Sn₂GeSi (R3m) was studied in r2SCAN+D3(BJ), where its average DOS within approximately ±0.2 eV of the Fermi level equals 0.135 states/eV per atom. lead zirconium niobium oxide (Pb₃ZrNb₂O₉) (Pm) was studied in SCAN, where its average DOS within approximately ±0.4 eV of the Fermi level equals 0.298 states/eV per atom. 2H-SiGe (+1.5% biaxial strain in the (0001) plane) was studied in SCAN, where its directional harmonic mean hole mass ⟨1/m_h*⟩⁻¹ equals 0.178 m_e, its strain energy equals 5.579 meV atom⁻¹ and its mean in-plane stress σ_∥ (positive = tensile) equals 3.015 GPa. the Ru-Ni-Ga compound RuNiGa₂ (P4/mmm) was studied in PET-OMat-S (machine-learned potential) (remark: without LO-TO splitting), where its top zone-centre optical mode equals 228 1/cm. VO₂ (vanadium dioxide) (I4/mmm) was studied in PBE, where its magnetic moment equals 0.3 μB per atom. B20 MnSi (P213) was studied in PBE, where its min. optical phonon freq. at Γ (imag. as negative) equals 207.9 1/cm. FeSi-type OsSi (P213) (+1% biaxial strain in the (111) plane) was studied in MACE-MPA-0 (machine-learned potential), where its min. optical phonon freq. at Γ (imag. as negative) equals 97.54 1/cm. Within PBE, sodium chromium platinum fluoride (Na₄CrPtF₁₂) (R3̄m) is found to have a largest on-site spin moment of 1.603 μB. Within r²SCAN, Sb₃GaAs₄ (R3m) is found to have an effective mass of electrons of 0.51 m_e. Within SevenNet-l3i5 (machine-learned potential), strontium aluminum hafnium oxide (SrAl₂HfO₆) (P4/mmm) is found to have an average volume per atom of 10 A^3/atom. the Y-Co-Ga compound YCoGa₅ (P4/mmm) (at 6 GPa) was studied in PBE (remark: without LO-TO splitting), where its top zone-centre optical mode equals 275 1/cm. Pt₂S₂SeTe (C2/m) (+0.5% uniaxial strain along [010]) was studied in rev-vdW-DF2, where its average DOS within approximately ±0.4 eV of the Fermi level equals 0.279 states/eV per atom, its strain energy equals 0.189 meV atom⁻¹ and its applied uniaxial stress (σ > 0 for tension) equals 0.586 GPa. Within MACE-MPA-0 (machine-learned potential), the Mo-Co-Cu compound Mo₆CoCu (Pm3̄) is found to have an average volume per atom of 15 A^3/atom. cuprite cuprous oxide (+3% uniaxial strain along [111], other dimensions held) was studied in PBEsol, where its computed VBM–CBM gap equals 0.5 eV. In experiments on unstrained Cu2O (Pn-3m), the band gap is 2.2 eV (direct). the In-W compound InW₃ (Fm3̄m) was studied in PBEsol, where its elastic constant C44 equals 138.5 GPa and its Voigt-Reuss-Hill Poisson ratio ν_VRH equals 0.412. Within PBEsol, La₃Y₃TaNbS₁₄ (P1) is found to have an E_f of -1.7 eV/atom. Ga₃AsSb₂ (I4̄m2) was studied in r²SCAN, where its computed minimum direct energy gap equals 0.568 eV. Within SevenNet-l3i5 (machine-learned potential), Mn₃NiN (manganese nickel nitride) (P4̄m2) (+1.2% biaxial strain in the (001) plane) (remark: doubtful) is found to have a strain energy of 1.717 meV atom⁻¹ and a mean in-plane stress σ_∥ (positive = tensile) of 2.113 GPa. Within LAK, A15 trichromium silicide (-2.4% biaxial strain in the (111) plane) is found to have an average DOS within approximately ±0.2 eV of the Fermi level of 0.634 states/eV per atom, a strain energy of 23.09 meV atom⁻¹ and a mean in-plane stress σ_∥ (positive = tensile) of -13.50 GPa. Ta2W3 (Fmmm) (+2.4% biaxial strain in the (010) plane) was studied in PBEsol, where its cell length a equals 3.265 Å, its lattice constant b equals 4.439 Å, its c-axis length equals 23.06 Å, its mass density equals 18.16 g/cm³, its avg. NN distance r_NN equals 2.755 Å and its shortest Ta–X distance (X in the first shell) equals 2.755 Å. Within r2SCAN+rVV10, Pb₂SO₅ (C2/m) (-3% uniaxial strain along [010]) is found to have a computed minimum direct energy gap of 3.702 eV. Within PBEsol, Fe3Co3Pd2Ni4 (Cm) (+1.2% uniaxial strain along [100]) is found to have an average DOS within approximately ±0.4 eV of the Fermi level of 1.123 states/eV per atom, a degree of spin polarisation around E_F of -57.67 %, a largest on-site spin moment of 2.577 μB, a strain energy of 1.109 meV atom⁻¹ and an applied uniaxial stress (σ > 0 for tension) of 2.625 GPa. Within TPSS, Te₃MoO₁₂ (P4/mmm) is found to have a computed VBM–CBM gap of 0.3 eV. tungsten molybdenum nitride (WMoN₂) (P3̄m1) (-1% biaxial strain in the (11-20) plane) was studied in PBEsol, where its average DOS within approximately ±0.2 eV of the Fermi level equals 0.421 states/eV per atom, its mean Fermi speed equals 7.541 10⁵ m/s, its strain energy equals 5.308 meV atom⁻¹ and its mean in-plane stress σ_∥ (positive = tensile) equals -8.182 GPa. Within PET-MAD-S 1.6 (machine-learned potential), SrPbAl4Te8 (P422) is found to have an E_f of -0.8 eV/atom. Sr₃AsCl₃ (Pm3̄m) (on the lattice of Sr3PCl3) was studied in PBEsol, where its directional harmonic mean hole mass ⟨1/m_h*⟩⁻¹ equals 0.343 m_e. Within PBE0@PBE, tin magnesium oxide (SnMgO₂) (Cm) is found to have a computed minimum direct energy gap of 3.521 eV. the Fe-Pt-Ni compound Fe₃Pt₂Ni₃ (Pmmm) (-1% biaxial strain in the (010) plane) was studied in PBE, where its average DOS within approximately ±0.2 eV of the Fermi level equals 0.651 states/eV per atom, its degree of spin polarisation around E_F equals -43.80 % and its largest on-site spin moment equals 2.921 μB. the Mn-Fe-Pt-Pd compound MnFe₂Pt₂Pd₇ (Pmm2) (on the lattice of MnFe2Pt2Ni7) was studied in PBE, where its average DOS within approximately ±0.4 eV of the Fermi level equals 0.865 states/eV per atom, its degree of spin polarisation around E_F equals -20.31 % and its largest on-site spin moment equals 3.422 μB. A sheet of TiPt2S2Se4 (+1% uniaxial strain along a shortest lattice vector) was studied in r²SCAN (remark: doubtful: the k-points may have missed a band edge, or a crossing of bands), where its effective mass of electrons equals 1.10 m_e. Within PBE, beta-germanium nitride (P6₃/m) (+1% biaxial strain in the (0001) plane) is found to have an average volume per atom of 13 A^3/atom. Within MACE-MPA-0 (machine-learned potential), lutetium bismuth aluminum oxide (LuBiAl₂O₆) (P4/mmm) is found to have an average volume per atom of 10 A^3/atom.